Relaxed structures from a DFT study of the reaction GeH3CH3(g) → GeH2CH3* + H* (dissociative adsorption) at neighbouring atoms of two dimers in one row (bare Ge and bare Ge) on clean Ge(001)-2×1

They can include metastable forms and reference structures, such as a clean host or a free molecule. Learned potentials proposed many of the starting structures, and made any amorphous part.

A slab (CGe113H38), relaxed in r2SCAN+rVV10 with the first 64 atoms held:
152
Lattice="16.001 0 0 0 16.001 0 0 0 27.5" pbc="T T F"
H 2 0.829 6
H 6 0.829 6
H 10.001 0.829 6
H 14.001 0.829 6
H 2 3.171 6
H 6 3.171 6
H 10.001 3.171 6
H 14.001 3.171 6
H 2 4.829 6
H 6 4.829 6
H 10.001 4.829 6
H 14.001 4.829 6
H 2 7.171 6
H 6 7.171 6
H 10.001 7.171 6
H 14.001 7.171 6
H 2 8.83 6
H 6 8.83 6
H 10.001 8.83 6
H 14.001 8.83 6
H 2 11.172 6
H 6 11.172 6
H 10.001 11.172 6
H 14.001 11.172 6
H 2 12.83 6
H 6 12.83 6
H 10.001 12.83 6
H 14.001 12.83 6
H 2 15.172 6
H 6 15.172 6
H 10.001 15.172 6
H 14.001 15.172 6
Ge 2 2 7
Ge 6 2 7
Ge 10.001 2 7
Ge 14.001 2 7
Ge 2 6 7
Ge 6 6 7
Ge 10.001 6 7
Ge 14.001 6 7
Ge 2 10.001 7
Ge 6 10.001 7
Ge 10.001 10.001 7
Ge 14.001 10.001 7
Ge 2 14.001 7
Ge 6 14.001 7
Ge 10.001 14.001 7
Ge 14.001 14.001 7
Ge 0 2 8.414
Ge 4 2 8.414
Ge 8.001 2 8.414
Ge 12.001 2 8.414
Ge 0 6 8.414
Ge 4 6 8.414
Ge 8.001 6 8.414
Ge 12.001 6 8.414
Ge 0 10.001 8.414
Ge 4 10.001 8.414
Ge 8.001 10.001 8.414
Ge 12.001 10.001 8.414
Ge 0 14.001 8.414
Ge 4 14.001 8.414
Ge 8.001 14.001 8.414
Ge 12.001 14.001 8.414
Ge 4.064 0 9.825
Ge 7.989 0 9.825
Ge 12.062 -0.001 9.824
Ge 15.987 0 9.825
Ge 4.014 4 9.826
Ge 7.94 4.001 9.826
Ge 12.013 3.998 9.822
Ge 15.937 4 9.823
Ge 4.063 8 9.825
Ge 7.988 8.001 9.824
Ge 12.06 8 9.822
Ge 15.986 8.001 9.824
Ge 4.015 12 9.826
Ge 7.941 12.001 9.826
Ge 12.016 12.004 9.82
Ge 15.937 12.001 9.823
Ge 2.033 0.002 11.145
Ge 10.031 -0.001 11.149
Ge 1.968 3.999 11.145
Ge 9.974 3.999 11.147
Ge 2.03 8.003 11.143
Ge 10.031 8 11.146
Ge 1.967 12.002 11.144
Ge 9.977 12.002 11.142
Ge 6.032 -0.001 11.331
Ge 14.03 -0.001 11.33
Ge 5.972 4.002 11.333
Ge 13.968 3.999 11.326
Ge 6.03 8.001 11.33
Ge 14.027 8.001 11.325
Ge 5.972 11.999 11.333
Ge 13.968 12.003 11.326
Ge 2 2.001 12.537
Ge 10.001 1.998 12.537
Ge 1.992 6.002 12.53
Ge 9.991 5.996 12.53
Ge 1.995 10.002 12.535
Ge 9.994 10.007 12.522
Ge 1.999 14.002 12.533
Ge 9.999 13.999 12.536
Ge 6.002 2.001 12.792
Ge 13.998 2 12.788
Ge 6.001 6.004 12.797
Ge 13.985 5.999 12.783
Ge 6.003 9.998 12.794
Ge 13.985 10.003 12.783
Ge 6.002 14 12.794
Ge 13.995 14.001 12.792
Ge 3.915 1.875 14.132
Ge 11.913 1.871 14.131
Ge 0.084 2.128 14.127
Ge 8.088 2.125 14.133
Ge 0.073 5.866 14.118
Ge 8.103 5.871 14.114
Ge 3.903 6.133 14.124
Ge 11.902 6.141 14.125
Ge 3.911 9.878 14.128
Ge 11.9 9.863 14.122
Ge 0.071 10.137 14.119
Ge 8.109 10.124 14.102
Ge 0.085 13.873 14.126
Ge 8.089 13.864 14.136
Ge 3.912 14.133 14.128
Ge 11.909 14.128 14.134
Ge 0.984 0 14.915
Ge 3.01 4.003 14.914
Ge 11.015 4.006 14.901
Ge 0.954 8.002 14.896
Ge 3.01 12.006 14.914
Ge 11.007 11.994 14.908
Ge 8.989 15.996 14.919
Ge 8.944 8.001 15.026
Ge 3.376 0.002 15.741
Ge 11.38 0 15.743
Ge 0.618 4.002 15.736
Ge 8.633 4.004 15.728
Ge 3.334 8.007 15.723
Ge 0.618 12.001 15.736
Ge 8.621 11.979 15.734
Ge 11.405 8.003 15.768
H 5.887 6.067 16.664
H 8.32 8.002 16.806
H 6.153 9.202 16.906
Ge 6.959 8.136 17.631
C 6.139 6.386 17.675
H 6.82 5.663 18.12
H 5.222 6.443 18.262
H 7.448 8.62 18.99

A slab (CGe113H38), relaxed in r2SCAN+rVV10 with the first 64 atoms held:
152
Lattice="16.001 0 0 0 16.001 0 0 0 27.5" pbc="T T F"
H 2 0.829 6
H 6 0.829 6
H 10.001 0.829 6
H 14.001 0.829 6
H 2 3.171 6
H 6 3.171 6
H 10.001 3.171 6
H 14.001 3.171 6
H 2 4.829 6
H 6 4.829 6
H 10.001 4.829 6
H 14.001 4.829 6
H 2 7.171 6
H 6 7.171 6
H 10.001 7.171 6
H 14.001 7.171 6
H 2 8.83 6
H 6 8.83 6
H 10.001 8.83 6
H 14.001 8.83 6
H 2 11.172 6
H 6 11.172 6
H 10.001 11.172 6
H 14.001 11.172 6
H 2 12.83 6
H 6 12.83 6
H 10.001 12.83 6
H 14.001 12.83 6
H 2 15.172 6
H 6 15.172 6
H 10.001 15.172 6
H 14.001 15.172 6
Ge 2 2 7
Ge 6 2 7
Ge 10.001 2 7
Ge 14.001 2 7
Ge 2 6 7
Ge 6 6 7
Ge 10.001 6 7
Ge 14.001 6 7
Ge 2 10.001 7
Ge 6 10.001 7
Ge 10.001 10.001 7
Ge 14.001 10.001 7
Ge 2 14.001 7
Ge 6 14.001 7
Ge 10.001 14.001 7
Ge 14.001 14.001 7
Ge 0 2 8.414
Ge 4 2 8.414
Ge 8.001 2 8.414
Ge 12.001 2 8.414
Ge 0 6 8.414
Ge 4 6 8.414
Ge 8.001 6 8.414
Ge 12.001 6 8.414
Ge 0 10.001 8.414
Ge 4 10.001 8.414
Ge 8.001 10.001 8.414
Ge 12.001 10.001 8.414
Ge 0 14.001 8.414
Ge 4 14.001 8.414
Ge 8.001 14.001 8.414
Ge 12.001 14.001 8.414
Ge 4.066 0 9.823
Ge 7.989 0 9.824
Ge 12.064 -0.001 9.823
Ge 15.988 0 9.825
Ge 4.014 4 9.825
Ge 7.94 4.001 9.825
Ge 12.015 3.998 9.821
Ge 15.936 4.001 9.824
Ge 4.065 8 9.823
Ge 7.989 8.001 9.824
Ge 12.061 8 9.823
Ge 15.986 8 9.825
Ge 4.013 12.001 9.824
Ge 7.939 12.001 9.824
Ge 12.013 12.002 9.822
Ge 15.934 12.001 9.822
Ge 2.034 0 11.143
Ge 1.967 4 11.144
Ge 9.975 3.997 11.143
Ge 2.033 8 11.142
Ge 10.032 7.998 11.146
Ge 1.964 12 11.141
Ge 9.972 11.998 11.145
Ge 10.034 15.998 11.144
Ge 6.032 0 11.33
Ge 14.03 0 11.33
Ge 5.971 4.003 11.33
Ge 13.968 4.002 11.329
Ge 6.031 8.001 11.329
Ge 14.028 8.001 11.327
Ge 5.97 12.002 11.328
Ge 13.966 12.002 11.328
Ge 2 2 12.535
Ge 10.004 1.996 12.532
Ge 1.997 6.001 12.534
Ge 9.995 5.992 12.527
Ge 1.992 10.001 12.531
Ge 9.992 10.002 12.53
Ge 1.998 14 12.531
Ge 9.999 13.999 12.534
Ge 6 2.002 12.788
Ge 13.998 2 12.788
Ge 6.003 6.002 12.794
Ge 13.988 6.002 12.789
Ge 5.999 10.002 12.788
Ge 13.985 10.002 12.787
Ge 6.001 14.001 12.792
Ge 13.995 14.001 12.791
Ge 3.914 1.879 14.129
Ge 11.914 1.869 14.13
Ge 0.083 2.13 14.126
Ge 8.088 2.123 14.122
Ge 0.077 5.869 14.122
Ge 8.105 5.87 14.104
Ge 3.913 6.138 14.13
Ge 11.902 6.145 14.128
Ge 3.908 9.883 14.119
Ge 11.901 9.864 14.129
Ge 0.073 10.137 14.121
Ge 8.096 10.137 14.103
Ge 0.084 13.873 14.125
Ge 8.086 13.868 14.131
Ge 3.913 14.137 14.126
Ge 11.909 14.13 14.132
Ge 0.984 0.002 14.913
Ge 3.013 4.008 14.916
Ge 11.019 4.005 14.9
Ge 0.963 8.005 14.905
Ge 3.009 12.01 14.912
Ge 11.005 11.998 14.907
Ge 8.987 15.997 14.918
Ge 8.928 8.006 15.019
Ge 3.375 0.006 15.739
Ge 11.378 0.001 15.744
Ge 0.62 4.003 15.738
Ge 8.636 3.998 15.716
Ge 3.351 8.016 15.723
Ge 0.618 12.002 15.738
Ge 8.62 11.989 15.733
Ge 11.384 8.005 15.767
H 8.029 8.122 16.677
H 6.25 5.62 17.093
H 5.376 7.006 17.785
C 6.211 6.321 17.926
Ge 7.875 7.295 18.036
H 9.112 6.416 18.119
H 6.07 5.761 18.852
H 7.896 8.391 19.094

A slab (CGe113H38), relaxed in r2SCAN+rVV10 with the first 64 atoms held:
152
Lattice="16.001 0 0 0 16.001 0 0 0 27.5" pbc="T T F"
H 2 0.829 6
H 6 0.829 6
H 10.001 0.829 6
H 14.001 0.829 6
H 2 3.171 6
H 6 3.171 6
H 10.001 3.171 6
H 14.001 3.171 6
H 2 4.829 6
H 6 4.829 6
H 10.001 4.829 6
H 14.001 4.829 6
H 2 7.171 6
H 6 7.171 6
H 10.001 7.171 6
H 14.001 7.171 6
H 2 8.83 6
H 6 8.83 6
H 10.001 8.83 6
H 14.001 8.83 6
H 2 11.172 6
H 6 11.172 6
H 10.001 11.172 6
H 14.001 11.172 6
H 2 12.83 6
H 6 12.83 6
H 10.001 12.83 6
H 14.001 12.83 6
H 2 15.172 6
H 6 15.172 6
H 10.001 15.172 6
H 14.001 15.172 6
Ge 2 2 7
Ge 6 2 7
Ge 10.001 2 7
Ge 14.001 2 7
Ge 2 6 7
Ge 6 6 7
Ge 10.001 6 7
Ge 14.001 6 7
Ge 2 10.001 7
Ge 6 10.001 7
Ge 10.001 10.001 7
Ge 14.001 10.001 7
Ge 2 14.001 7
Ge 6 14.001 7
Ge 10.001 14.001 7
Ge 14.001 14.001 7
Ge 0 2 8.414
Ge 4 2 8.414
Ge 8.001 2 8.414
Ge 12.001 2 8.414
Ge 0 6 8.414
Ge 4 6 8.414
Ge 8.001 6 8.414
Ge 12.001 6 8.414
Ge 0 10.001 8.414
Ge 4 10.001 8.414
Ge 8.001 10.001 8.414
Ge 12.001 10.001 8.414
Ge 0 14.001 8.414
Ge 4 14.001 8.414
Ge 8.001 14.001 8.414
Ge 12.001 14.001 8.414
Ge 4.065 0 9.824
Ge 7.988 0.001 9.825
Ge 12.063 0 9.824
Ge 15.987 0 9.825
Ge 4.014 4 9.825
Ge 7.94 4.001 9.825
Ge 12.016 3.997 9.82
Ge 15.937 4 9.824
Ge 4.064 8 9.823
Ge 7.988 8.001 9.824
Ge 12.062 8.001 9.822
Ge 15.987 8.001 9.825
Ge 4.013 12.001 9.825
Ge 7.939 12 9.826
Ge 12.013 12.003 9.822
Ge 15.936 12.001 9.824
Ge 2.033 0.001 11.143
Ge 10.032 0 11.146
Ge 1.968 4.001 11.144
Ge 9.977 3.996 11.141
Ge 2.033 8.002 11.144
Ge 10.032 8.002 11.143
Ge 1.966 12.001 11.144
Ge 9.973 12 11.146
Ge 6.032 0 11.331
Ge 14.029 0 11.33
Ge 5.971 4.003 11.331
Ge 13.969 4 11.327
Ge 6.03 8.001 11.328
Ge 14.028 8.001 11.327
Ge 5.97 12.001 11.33
Ge 13.967 12.001 11.328
Ge 1.998 2 12.534
Ge 10.001 1.999 12.536
Ge 1.998 6.001 12.534
Ge 9.997 5.993 12.517
Ge 1.996 10.001 12.536
Ge 9.992 10.004 12.531
Ge 1.998 14.002 12.531
Ge 10 14.002 12.535
Ge 5.999 2.002 12.791
Ge 13.997 2 12.789
Ge 6.001 6.003 12.794
Ge 13.988 6 12.786
Ge 5.998 10 12.79
Ge 13.985 10.001 12.787
Ge 6 14.001 12.793
Ge 13.995 14.001 12.792
Ge 3.913 1.873 14.128
Ge 11.912 1.87 14.132
Ge 0.082 2.128 14.127
Ge 8.086 2.127 14.13
Ge 0.076 5.868 14.121
Ge 8.11 5.876 14.091
Ge 3.911 6.132 14.13
Ge 11.9 6.141 14.121
Ge 3.911 9.875 14.131
Ge 11.901 9.86 14.131
Ge 0.073 10.134 14.121
Ge 8.097 10.131 14.104
Ge 0.083 13.872 14.125
Ge 8.086 13.869 14.132
Ge 3.911 14.133 14.126
Ge 11.909 14.128 14.133
Ge 0.983 -0.001 14.914
Ge 3.011 4.002 14.914
Ge 11.012 4.005 14.9
Ge 0.963 8.002 14.904
Ge 3.009 12.005 14.913
Ge 11.005 11.994 14.907
Ge 8.988 15.998 14.921
Ge 8.934 8.003 15.018
Ge 3.374 0.001 15.74
Ge 11.379 -0.001 15.744
Ge 0.619 4.001 15.737
Ge 8.626 4.014 15.714
Ge 3.347 8.004 15.733
Ge 0.618 12.001 15.737
Ge 8.619 11.987 15.731
Ge 11.393 7.996 15.77
H 6.167 6.703 16.767
H 8.239 8.075 16.76
Ge 7.072 7.505 17.689
H 6.389 8.768 18.194
H 8.453 5.613 18.606
C 7.947 6.462 19.062
H 8.667 7.077 19.598
H 7.196 6.095 19.762

A slab (CGe113H40), relaxed in r2SCAN+rVV10 with the first 64 atoms held:
154
Lattice="16.001 0 0 0 16.001 0 0 0 27.5" pbc="T T F"
H 2 0.829 6
H 6 0.829 6
H 10.001 0.829 6
H 14.001 0.829 6
H 2 3.171 6
H 6 3.171 6
H 10.001 3.171 6
H 14.001 3.171 6
H 2 4.829 6
H 6 4.829 6
H 10.001 4.829 6
H 14.001 4.829 6
H 2 7.171 6
H 6 7.171 6
H 10.001 7.171 6
H 14.001 7.171 6
H 2 8.83 6
H 6 8.83 6
H 10.001 8.83 6
H 14.001 8.83 6
H 2 11.172 6
H 6 11.172 6
H 10.001 11.172 6
H 14.001 11.172 6
H 2 12.83 6
H 6 12.83 6
H 10.001 12.83 6
H 14.001 12.83 6
H 2 15.172 6
H 6 15.172 6
H 10.001 15.172 6
H 14.001 15.172 6
Ge 2 2 7
Ge 6 2 7
Ge 10.001 2 7
Ge 14.001 2 7
Ge 2 6 7
Ge 6 6 7
Ge 10.001 6 7
Ge 14.001 6 7
Ge 2 10.001 7
Ge 6 10.001 7
Ge 10.001 10.001 7
Ge 14.001 10.001 7
Ge 2 14.001 7
Ge 6 14.001 7
Ge 10.001 14.001 7
Ge 14.001 14.001 7
Ge 0 2 8.414
Ge 4 2 8.414
Ge 8.001 2 8.414
Ge 12.001 2 8.414
Ge 0 6 8.414
Ge 4 6 8.414
Ge 8.001 6 8.414
Ge 12.001 6 8.414
Ge 0 10.001 8.414
Ge 4 10.001 8.414
Ge 8.001 10.001 8.414
Ge 12.001 10.001 8.414
Ge 0 14.001 8.414
Ge 4 14.001 8.414
Ge 8.001 14.001 8.414
Ge 12.001 14.001 8.414
Ge 4.058 0.001 9.821
Ge 7.988 0.004 9.822
Ge 12.06 0.002 9.824
Ge 15.981 0 9.829
Ge 4.02 4 9.828
Ge 7.944 3.999 9.825
Ge 12.015 3.996 9.822
Ge 15.942 3.999 9.822
Ge 4.061 8 9.823
Ge 7.981 7.999 9.819
Ge 12.048 8.001 9.822
Ge 15.984 8.001 9.827
Ge 4.016 12 9.826
Ge 7.953 12.001 9.822
Ge 12.02 12.002 9.819
Ge 15.939 12.001 9.824
Ge 2.029 -0.001 11.145
Ge 10.028 0.003 11.146
Ge 1.971 3.999 11.144
Ge 9.977 4 11.148
Ge 2.031 8.001 11.146
Ge 10.016 8.005 11.142
Ge 1.969 12.001 11.147
Ge 9.985 11.999 11.143
Ge 6.027 0.008 11.32
Ge 5.978 4.006 11.335
Ge 13.973 3.993 11.323
Ge 6.027 7.994 11.328
Ge 14.017 8.006 11.324
Ge 5.982 11.995 11.321
Ge 13.973 12.008 11.33
Ge 14.023 15.993 11.338
Ge 2.001 1.999 12.534
Ge 9.999 2.001 12.546
Ge 2.001 5.999 12.534
Ge 9.967 5.998 12.509
Ge 2.001 10.001 12.538
Ge 10.001 10.001 12.508
Ge 2 14.001 12.537
Ge 10.042 14.008 12.508
Ge 5.999 2 12.791
Ge 14.002 1.998 12.794
Ge 6.018 6 12.804
Ge 14.014 5.998 12.772
Ge 6.001 10 12.784
Ge 13.999 10.002 12.787
Ge 5.986 14.003 12.766
Ge 13.982 13.999 12.811
Ge 8.099 13.968 14.049
Ge 11.919 1.849 14.145
Ge 3.913 1.873 14.129
Ge 0.089 2.125 14.13
Ge 8.081 2.138 14.143
Ge 0.089 5.868 14.131
Ge 8.125 5.904 14.115
Ge 11.901 6.019 14.064
Ge 3.919 6.131 14.126
Ge 3.919 9.872 14.13
Ge 8.119 10.005 14.064
Ge 11.878 10.004 14.069
Ge 0.084 10.132 14.131
Ge 0.083 13.869 14.129
Ge 3.915 14.133 14.132
Ge 11.874 14.091 14.126
Ge 9.03 0.037 14.943
Ge 10.96 3.945 14.939
Ge 3.016 4.004 14.915
Ge 0.985 8.001 14.914
Ge 3.021 12.001 14.918
Ge 0.987 15.996 14.917
Ge 8.712 7.972 15.301
Ge 11.207 8.006 15.328
Ge 11.265 12.026 15.311
Ge 8.764 11.997 15.352
Ge 3.38 0.004 15.745
Ge 0.624 3.996 15.743
Ge 8.576 4.025 15.737
Ge 3.377 7.999 15.74
Ge 0.628 12.002 15.743
Ge 11.415 15.969 15.744
H 8.208 7.99 16.757
H 11.762 7.984 16.762
H 11.77 11.991 16.768
H 6.328 11.975 17.501
Ge 7.851 12.128 17.59
H 8.155 13.53 18.131
H 8.283 9.777 18.435
H 9.704 10.802 18.705
C 8.616 10.763 18.753
H 8.3 10.933 19.782

A slab (CGe113H38), relaxed in r2SCAN+rVV10 with the first 64 atoms held:
152
Lattice="16.001 0 0 0 16.001 0 0 0 27.5" pbc="T T F"
H 2 0.829 6
H 6 0.829 6
H 10.001 0.829 6
H 14.001 0.829 6
H 2 3.171 6
H 6 3.171 6
H 10.001 3.171 6
H 14.001 3.171 6
H 2 4.829 6
H 6 4.829 6
H 10.001 4.829 6
H 14.001 4.829 6
H 2 7.171 6
H 6 7.171 6
H 10.001 7.171 6
H 14.001 7.171 6
H 2 8.83 6
H 6 8.83 6
H 10.001 8.83 6
H 14.001 8.83 6
H 2 11.172 6
H 6 11.172 6
H 10.001 11.172 6
H 14.001 11.172 6
H 2 12.83 6
H 6 12.83 6
H 10.001 12.83 6
H 14.001 12.83 6
H 2 15.172 6
H 6 15.172 6
H 10.001 15.172 6
H 14.001 15.172 6
Ge 2 2 7
Ge 6 2 7
Ge 10.001 2 7
Ge 14.001 2 7
Ge 2 6 7
Ge 6 6 7
Ge 10.001 6 7
Ge 14.001 6 7
Ge 2 10.001 7
Ge 6 10.001 7
Ge 10.001 10.001 7
Ge 14.001 10.001 7
Ge 2 14.001 7
Ge 6 14.001 7
Ge 10.001 14.001 7
Ge 14.001 14.001 7
Ge 0 2 8.414
Ge 4 2 8.414
Ge 8.001 2 8.414
Ge 12.001 2 8.414
Ge 0 6 8.414
Ge 4 6 8.414
Ge 8.001 6 8.414
Ge 12.001 6 8.414
Ge 0 10.001 8.414
Ge 4 10.001 8.414
Ge 8.001 10.001 8.414
Ge 12.001 10.001 8.414
Ge 0 14.001 8.414
Ge 4 14.001 8.414
Ge 8.001 14.001 8.414
Ge 12.001 14.001 8.414
Ge 4.055 0.003 9.818
Ge 7.981 -0.001 9.821
Ge 12.064 0 9.821
Ge 15.988 0.002 9.821
Ge 4.016 4.001 9.829
Ge 7.942 4 9.829
Ge 12.009 3.996 9.827
Ge 15.934 4.001 9.825
Ge 4.066 7.999 9.822
Ge 7.993 8.004 9.833
Ge 12.062 8.001 9.824
Ge 15.99 7.999 9.825
Ge 4.013 12 9.824
Ge 7.942 12 9.82
Ge 12.021 12.002 9.819
Ge 15.939 12 9.823
Ge 2.029 0.003 11.144
Ge 10.029 0.007 11.137
Ge 1.966 4.002 11.144
Ge 2.036 7.999 11.143
Ge 1.968 11.999 11.145
Ge 9.98 11.98 11.135
Ge 9.971 4.005 11.158
Ge 10.043 7.984 11.161
Ge 6.019 0.015 11.317
Ge 14.032 0.011 11.324
Ge 5.974 4.016 11.337
Ge 13.965 4.006 11.331
Ge 6.027 7.989 11.33
Ge 14.032 7.991 11.323
Ge 5.975 11.991 11.324
Ge 13.971 11.996 11.328
Ge 1.995 2.002 12.534
Ge 10.001 1.989 12.542
Ge 1.997 6.001 12.537
Ge 1.996 9.999 12.535
Ge 9.976 10.004 12.534
Ge 1.995 14.002 12.53
Ge 9.999 13.991 12.496
Ge 9.971 5.989 12.554
Ge 5.99 2.008 12.788
Ge 13.994 2.006 12.792
Ge 6.025 6.006 12.819
Ge 13.975 6.001 12.8
Ge 5.988 9.992 12.784
Ge 13.996 9.989 12.781
Ge 5.959 14.009 12.757
Ge 14.012 14.009 12.774
Ge 8.058 14 14.049
Ge 3.907 1.88 14.129
Ge 11.907 1.893 14.136
Ge 0.08 2.134 14.129
Ge 8.07 2.172 14.133
Ge 0.073 5.871 14.123
Ge 8.122 5.951 14.145
Ge 3.917 6.136 14.126
Ge 11.888 6.156 14.143
Ge 11.911 9.803 14.117
Ge 3.909 9.867 14.131
Ge 8.088 9.942 14.085
Ge 0.079 10.122 14.122
Ge 0.086 13.875 14.125
Ge 3.9 14.135 14.132
Ge 11.916 14.166 14.09
Ge 0.982 0.006 14.915
Ge 8.998 0.071 14.939
Ge 3.01 4.012 14.915
Ge 10.987 4.026 14.907
Ge 0.977 7.994 14.915
Ge 3.011 11.997 14.911
Ge 11.181 11.986 14.865
Ge 8.716 11.991 15.29
Ge 8.806 7.976 15.368
Ge 3.373 0.009 15.745
Ge 11.397 0.007 15.743
Ge 0.618 4.005 15.74
Ge 8.609 4.044 15.723
Ge 3.368 7.998 15.744
Ge 0.617 11.997 15.733
Ge 11.352 7.997 15.794
H 8.084 8.014 16.736
Ge 8.282 12.004 17.674
H 6.851 11.517 17.912
H 9.525 9.841 18.144
H 8.401 13.444 18.18
H 10.581 11.239 18.422
C 9.574 10.846 18.563
H 9.358 10.797 19.63

A slab (CGe113H38), relaxed in r2SCAN+rVV10 with the first 64 atoms held:
152
Lattice="16.001 0 0 0 16.001 0 0 0 27.5" pbc="T T F"
H 2 0.829 6
H 6 0.829 6
H 10.001 0.829 6
H 14.001 0.829 6
H 2 3.171 6
H 6 3.171 6
H 10.001 3.171 6
H 14.001 3.171 6
H 2 4.829 6
H 6 4.829 6
H 10.001 4.829 6
H 14.001 4.829 6
H 2 7.171 6
H 6 7.171 6
H 10.001 7.171 6
H 14.001 7.171 6
H 2 8.83 6
H 6 8.83 6
H 10.001 8.83 6
H 14.001 8.83 6
H 2 11.172 6
H 6 11.172 6
H 10.001 11.172 6
H 14.001 11.172 6
H 2 12.83 6
H 6 12.83 6
H 10.001 12.83 6
H 14.001 12.83 6
H 2 15.172 6
H 6 15.172 6
H 10.001 15.172 6
H 14.001 15.172 6
Ge 2 2 7
Ge 6 2 7
Ge 10.001 2 7
Ge 14.001 2 7
Ge 2 6 7
Ge 6 6 7
Ge 10.001 6 7
Ge 14.001 6 7
Ge 2 10.001 7
Ge 6 10.001 7
Ge 10.001 10.001 7
Ge 14.001 10.001 7
Ge 2 14.001 7
Ge 6 14.001 7
Ge 10.001 14.001 7
Ge 14.001 14.001 7
Ge 0 2 8.414
Ge 4 2 8.414
Ge 8.001 2 8.414
Ge 12.001 2 8.414
Ge 0 6 8.414
Ge 4 6 8.414
Ge 8.001 6 8.414
Ge 12.001 6 8.414
Ge 0 10.001 8.414
Ge 4 10.001 8.414
Ge 8.001 10.001 8.414
Ge 12.001 10.001 8.414
Ge 0 14.001 8.414
Ge 4 14.001 8.414
Ge 8.001 14.001 8.414
Ge 12.001 14.001 8.414
Ge 4.056 0.002 9.817
Ge 7.982 -0.001 9.821
Ge 12.064 0 9.821
Ge 15.988 0.002 9.821
Ge 4.017 4.001 9.829
Ge 7.943 4 9.829
Ge 12.009 3.996 9.826
Ge 15.934 4.001 9.825
Ge 4.066 7.998 9.822
Ge 7.993 8.004 9.833
Ge 12.061 8.001 9.824
Ge 15.99 7.999 9.825
Ge 4.013 12 9.824
Ge 7.942 12.001 9.821
Ge 12.02 12.002 9.819
Ge 15.939 12 9.823
Ge 2.029 0.001 11.144
Ge 10.029 0.008 11.137
Ge 1.965 4.001 11.144
Ge 2.035 7.997 11.143
Ge 1.968 11.998 11.145
Ge 9.978 11.979 11.135
Ge 9.972 4.007 11.157
Ge 10.042 7.983 11.16
Ge 6.019 0.016 11.317
Ge 14.032 0.011 11.323
Ge 5.975 4.016 11.337
Ge 13.965 4.007 11.331
Ge 6.027 7.989 11.33
Ge 14.031 7.991 11.323
Ge 5.974 11.991 11.324
Ge 13.971 11.995 11.328
Ge 1.997 2 12.534
Ge 10.003 1.991 12.541
Ge 1.996 5.998 12.537
Ge 1.996 9.997 12.534
Ge 9.973 10.003 12.535
Ge 1.997 14 12.53
Ge 9.997 13.99 12.497
Ge 9.972 5.989 12.555
Ge 5.992 2.008 12.788
Ge 13.995 2.006 12.79
Ge 6.025 6.005 12.819
Ge 13.973 6.001 12.8
Ge 5.988 9.992 12.784
Ge 13.994 9.989 12.782
Ge 5.958 14.009 12.756
Ge 14.013 14.009 12.773
Ge 3.907 1.88 14.128
Ge 11.909 1.898 14.135
Ge 0.08 2.134 14.128
Ge 8.073 2.173 14.132
Ge 0.072 5.87 14.122
Ge 8.122 5.949 14.144
Ge 3.918 6.136 14.127
Ge 11.888 6.159 14.145
Ge 11.909 9.801 14.117
Ge 3.909 9.867 14.13
Ge 8.087 9.941 14.086
Ge 0.078 10.122 14.122
Ge 0.087 13.875 14.125
Ge 8.057 14.002 14.052
Ge 3.901 14.134 14.136
Ge 11.918 14.166 14.088
Ge 0.982 0.006 14.913
Ge 9.001 0.072 14.937
Ge 3.01 4.013 14.915
Ge 10.99 4.029 14.909
Ge 0.976 7.994 14.914
Ge 3.009 11.997 14.911
Ge 11.182 11.985 14.862
Ge 8.718 11.991 15.288
Ge 8.803 7.974 15.367
Ge 3.373 0.01 15.745
Ge 11.399 0.009 15.738
Ge 0.618 4.005 15.739
Ge 8.61 4.044 15.723
Ge 3.368 7.998 15.744
Ge 0.616 11.997 15.733
Ge 11.349 7.999 15.797
H 8.08 8.007 16.734
Ge 8.277 12.007 17.669
H 6.806 11.642 17.888
H 9.321 9.741 18.133
H 8.51 13.427 18.193
H 10.498 11.035 18.42
C 9.459 10.736 18.555
H 9.237 10.703 19.622
